Simulation summary

Compound  Space group  Theory  Remark  Formation energy referenced to the P3m1 phases of InGaN2 and InAlN2 [meV/atom]
In3Al2GaN6  P31m  HSEsol  doubtful: it includes the strain energy of another functional's geometry  -1.160
In3AlGa2N6  P31m  r2SCANh  doubtful: it includes the strain energy of another functional's geometry  -1.446